Simulation summary

formula  space group  theory  density of states within about 0.4 eV of the Fermi energy [states/eV per atom]
orthorhombic MgNiSi  Pnma  PBEsol  0.369